First-principles data

We ran r2SCAN+rVV10, for the best-conducting or the mean polarisation on AgTe3 [R-3m] (wavelength: 633, thickness: 10) (remark: above a zero of ε1 at 0.63 eV that is too damped to count) and found that its energy ħω_pl of the lowest plasma resonance (highest-conductivity or mean polarisation) is 16.01 eV.
We ran Boltzmann equation in r2SCAN on IrCrTeO6 [P4_2nm] (temperature: 300) (remark: without scattering by spins) and found that its r2SCAN direction-averaged lattice thermal conductivity κL at 300 K is 19.3 W m-1 K-1, its lattice thermal conductivity along the least conductive direction at 300 K (BTE, r2SCAN) is 17.68 W m-1 K-1 and its ratio of maximum to minimum directional lattice thermal conductivity at 300 K from the Boltzmann transport equation with the r2SCAN functional is 1.27.
When TaFe2Ru9Ga2Al4 [C2/m] (double counting: fixed, bands: pbesol, kelvin: 600) is calculated with PBEsol+DMFT at 600 K with a fixed double counting (remark: with mostly assumed scattering), the DMFT power factor in the paramagnetic state at 600 K is 11.0 μW/(cm K²) and the κel (DMFT, PM phase, T = 600 K) is 9.9 W m-1 K-1.
We ran r2SCAN on the (131) surface of RbAg2Au3 [Cmmm] and found that its workfunction is 3.50 eV.
When NbTiAuCaO6 [R3] is calculated with G0W0 with the Bethe-Salpeter equation (from r2SCAN), the lowest direct excitonic transition energy from G₀W₀ and the Bethe–Salpeter equation is 2.83 eV and the computed exciton binding energy included in the optical gap is 0.34 eV.
We ran HSE06, on the structure from r2SCAN+rVV10, of the electrons alone, at long wavelengths on HfGe4S6 [R3c] and found that its HSE06 birefringence is 0.103 and its refractive index from the HSE06 hybrid functional is 3.144.
We ran optB86b-vdW on Pb5As4 [P-3m1] and found that its cell volume per atom is 27.6 Å³/atom.
We ran r2SCAN on V2NH [P-3m1] and found that its electrical resistivity of a square nanowire 8 nm wide at 300 K (r2SCAN) is 23.9 uOhm cm.
When NdPrTe2 [R3m] is calculated with r2SCAN+rVV10, the shear modulus is 32 GPa and the Young's modulus E is 81 GPa.
When Pd2MgCa2(011) [Immm] is calculated with r2SCAN, the workfunction is 2.95 eV.
We ran r2SCAN+U on MoNbCa2O6 [P2_1/c] and found that its magnetic moment per atom is 0.00 μ_B/atom.
When Ge5P12Se5 [P21/m] is calculated with HSE06, the computed Eg^dir is 1.11 eV.
We ran r2SCAN on Nb2Ti6CN7 [R-3m] and found that its mass density is 6.12 g/cm³, its energy above the convex hull of competing phases is 35 meV atom⁻¹, its atomization energy per atom is 6.80 eV atom⁻¹ and its density of states at the Fermi level is 0.41 per eV per atom.
When GaLa2SbO7 [Imma] is calculated with r2SCAN, the shear modulus is 80 GPa and the Young's modulus E is 208 GPa.
When PdTl2As4Se8 [P-1] is calculated with r2SCAN+rVV10, the bulk modulus is 21 GPa.
When Fe5Te4(111) [P4mm] is calculated with r2SCAN, the surface energy γ is 0.47 J/m^2.
We ran r2SCAN+rVV10 on CuBaTeF [P4/nmm] and found that its magnetic moment per atom is 0.00 μ_B/atom.
When FeZn20Cu15S36 [P3m1] is calculated with r2SCAN, the ΔHf is -0.67 eV atom⁻¹.
When Ru4Nb4MgLi2Ge4 [P-42m] (temperature: 300) is calculated with Boltzmann equation in r2SCAN, the r2SCAN direction-averaged lattice thermal conductivity κL at 300 K is 13.1 W m-1 K-1, the lattice thermal conductivity along the least conductive direction at 300 K (BTE, r2SCAN) is 12.66 W m-1 K-1, the ratio of maximum to minimum directional lattice thermal conductivity at 300 K from the Boltzmann transport equation with the r2SCAN functional is 1.11, the r2SCAN BTE mode-averaged phonon linewidth normalized by frequency at 300 K is 0.45 % and the proportion of κL due to wave-like phonon tunnelling at 300 K (Boltzmann equation, r2SCAN) is 2.28 %.
We ran r2SCAN's bands fitted to HSE06's (with spin-orbit coupling) on WTe2 [Pnma] and found that its band gap Eg used in the calculation (HSE06 including spin–orbit interaction, overlap counted as negative) is -0.02 eV.
We ran r2SCAN with independent particles and HSE06's gap, at long wavelengths on Ga2Se5 [I4/m] and found that its Δn(ω→0) in the IPA is 0.739 and its zero-frequency IPA refractive index n(0) is 3.26.
When AuBS2 [I-42d] is calculated with r2SCAN, the ΔHf is -0.13 eV atom⁻¹.
When Os2ZrHfSb2 [P-4m2] is calculated with r2SCAN, the cell volume per atom is 21.1 Å³/atom.
When Na5(IO3)4F·2H2O [I4] is calculated with r2SCAN+rVV10, the cell volume per atom is 15.5 Å³/atom.
When the (001) surface of Si3As4O12 [C2] is calculated with r2SCAN, the surface energy γ is 0.21 J/m^2.
We ran r2SCAN on DyMg2Rh3 [P4/mmm] and found that its shear modulus is 56 GPa and its Young's modulus E is 146 GPa.
We ran r2SCAN+rVV10 on AgTe2(210) [Pa-3] and found that its workfunction is 5.07 eV.
We ran r2SCAN on WCaN2 [P6_3/mmc] and found that its shear modulus is 175 GPa and its Young's modulus E is 425 GPa.
We ran r2SCAN on Zr4Al2C5 [P-3m1] (spin-orbit: if heavy) and found that its phonon-limited resistivity at 300 K along the most conductive direction (r2SCAN, with any spin-orbit correction) is 57.83 uOhm cm, its resistivity along the most resistive direction divided by that along the least resistive (r²SCAN, any spin-orbit correction included) is 3.32, its electrical resistivity due to phonon scattering at 77 K in the Ziman approximation, using r2SCAN with any correction for spin-orbit interaction is 7.67 uOhm cm, its phonon-limited (1/ρ)(dρ/dT) at T = 300 K is 0.432 % per K, its electron transport relaxation time τtr at 300 K (Drude model, r2SCAN, incl. any SOC correction) is 5.4 fs and its plasma frequency (r2SCAN, with any SOC correction) is 3.48 eV.
We ran isotropic Eliashberg theory in r2SCAN on Zr8ON7 [Fm-3m] and found that its superconducting critical temperature Tc from the isotropic Eliashberg equations is 11.9 K.
We ran r2SCAN on ScGeSi [Cmcm] (spin-orbit: if heavy) and found that its ρ(300 K) for 8 nm × 8 nm wire (r2SCAN, SOC-corrected where applicable) is 26.8 uOhm cm.
We ran r2SCAN with the gap of HSE06, with independent particles on TiHfBiAgO6 [R3] and found that its extinction coefficient k of the film at 532 nm is 0.00 and its refractive index n of the film at 532 nm is 2.36.